Nb6RhPd [I4/mmm] by r²SCAN => minimum Nb–Nb interatomic distance 2.81 Å, shortest Nb–Pd bond length 2.82 Å, shortest Nb–Rh bond length 2.82 Å
nickel aluminum germanide Ni7AlGe2 [#139] by r²SCAN => shortest Ni–Ge bond length 2.32 Å, shortest Ni–Al bond length 2.48 Å, minimum Ni–Ni interatomic distance 2.48 Å
PaSiB [#187] by r²SCAN => shortest Si–B bond length 2.03 Å, shortest Pa–Si bond length 2.93 Å
MnAu2 intermetallic [#62] by r²SCAN => shortest Mn–Au bond length 2.78 Å
CsCuCl2 [R-3m] by r²SCAN+rVV10 => shortest Cu–Cl bond length 2.08 Å, shortest Cs–Cl bond length 3.45 Å
HoNi9In2 intermetallic [#127] by r²SCAN => minimum Ni–Ni interatomic distance 2.36 Å, shortest Ni–In bond length 2.59 Å, shortest Ho–Ni bond length 2.98 Å
Zr5Ir6In [Immm] by r²SCAN => shortest Ir–In bond length 2.82 Å, shortest Zr–Ir bond length 2.82 Å
Ti2Ta3W2 intermetallic [#12] by r²SCAN => minimum W–W interatomic distance 2.73 Å, shortest Ti–W bond length 2.75 Å, shortest Ta–W bond length 2.76 Å